Computed values

NbAu2 [I4/mmm] by MS2 → density of states within about 0.2 eV of the Fermi level 0.667 states/eV per atom, mean Fermi velocity 3.704 10⁵ m/s